Simulation summary

AlYLaMg (F4̄3m, No. 216) by DFT-HSE06 => average DOS within approximately ±0.2 eV of the Fermi level 0.464 states/eV per atom, mean Fermi velocity ⟨vF⟩ 4.038 10⁵ m/s, Hill-averaged shear modulus GH 36.16 GPa, Young's modulus (Voigt–Reuss–Hill average) 87.51 GPa, second-order elastic constant C11 75.45 GPa, second-order elastic constant C12 37.73 GPa
TiSc₂Se₄ (Cmmm, No. 65) by DFT-HSE06 => average DOS within approximately ±0.2 eV of the Fermi level 0.250 states/eV per atom, spin polarization ratio near the Fermi energy 29.29 %, max. atomic spin moment ms 1.018 Bohr magnetons
CuNi₂PdSc₄ (R3̄m, No. 166), biaxial ε∥ = -0.5%, (101̄0) plane by DFT-r2SCAN => average DOS within approximately ±0.2 eV of the Fermi level 0.618 states/eV per atom, strain energy per atom 0.451 meV atom⁻¹, mean biaxial stress (tension positive) -0.920 GPa
Y₃Sb₂Se (P3̄m1, No. 164) by DFT-HSE06 (remark: doubtful: the k-mesh, or the interpolation on it, may be too coarse) => average DOS within approximately ±0.2 eV of the Fermi level 0.273 states/eV per atom
ZnAu₂GeTe₄ (I4̄2m, No. 121) by DFT-r2SCAN => average DOS within approximately ±0.2 eV of the Fermi level 0.142 states/eV per atom
Ti2NbIn (P4/mmm) by DFT-PBEsol => average DOS within approximately ±0.2 eV of the Fermi level 0.987 states/eV per atom, mean Fermi velocity ⟨vF⟩ 3.241 10⁵ m/s, Hill-averaged shear modulus GH 54.75 GPa, Young's modulus (Voigt–Reuss–Hill average) 142.7 GPa, second-order elastic constant C11 177.1 GPa, second-order elastic constant C12 106.8 GPa
Ga₂GeS (R3̄m, No. 166) by DFT-r2SCAN => average DOS within approximately ±0.2 eV of the Fermi level 0.374 states/eV per atom, mean Fermi velocity ⟨vF⟩ 9.322 10⁵ m/s
AlTaTiC (P6̄m2, No. 187) by LDA+SOC => average DOS within approximately ±0.2 eV of the Fermi level 0.363 states/eV per atom
Ge₃C (Imm2, No. 44) by mBEEF => average DOS within approximately ±0.2 eV of the Fermi level 0.187 states/eV per atom
GaLaSi₂ (P3̄m1, No. 164) by DFT-r2SCAN => average DOS within approximately ±0.2 eV of the Fermi level 0.385 states/eV per atom
La2Rh4NiPdB2 (I4/mmm), +3% uniaxial strain along [001], other dimensions held by rev-vdW-DF2 => average DOS within approximately ±0.2 eV of the Fermi level 0.216 states/eV per atom
GaNi₂Mg (P4/mmm, No. 123), with the lattice vectors of MgPt₂Ga by BLYP => average DOS within approximately ±0.2 eV of the Fermi level 0.575 states/eV per atom, mean Fermi velocity ⟨vF⟩ 4.568 10⁵ m/s, max. atomic spin moment ms 0.000 Bohr magnetons